DFT results

Crystal, Space group, Case, Method, Result
Sn2Y(131) slab, Cmcm, -, DFT (r2SCAN), surface energy 0.9 J/m²
ZrTi2, P6/mmm, (11-22) surface, DFT (LDA), work function 4.0 eV